According to HSE, tetragonal Be₂O(CN₂) (#115) has a calculated band gap of 5.25 eV. According to r²SCAN+rVV10, orthorhombic Hg₂CdTe₂S (#36) has a net magnetic moment of 0.00 μB/atom. At the DFT-LDA level, trigonal CuBi (#143) shows a net magnetic moment of 0.00 μB/atom. According to r²SCAN+U, RbAgNiF6 (F-43m) has a net magnetic moment of 0.00 μB/atom.